First-principles data

VTi3Te6 [R-3] by DFT-r2SCAN → lattice constant a 6.770 Å, lattice constant c 19.65 Å, density 6.133 g/cm³, mean distance to the nearest neighbour 2.790 Å